Task: estimate the LAK on r2SCAN geometries result for an H atom (neighbours Zn at 1.58 Å (which has 4 O), Zn at 1.90 Å (4 O); nearest O at 2.32 and 2.70 Å) at an O vacancy holding one H (charge -1; as H on metal; the missing O was bonded to 1 In and 3 Zn; nearest metals In at 1.4 Å, Zn at 2.2 Å, Zn at 2.4 Å, Zn at 3.0 Å and In at 3.2 Å) in amorphous InGaZnO4 (remark: such values missed their lab check, which had only other elements; a learned potential made the glass; metals trap two of the electrons, and in HSE06 such forms are almost never as stable as charge +1; includes a lasting rearrangement of the glass).
Answer: nuclear quadrupole coupling constant C_Q of ²H 0.078 MHz and electric field gradient asymmetry parameter 0.13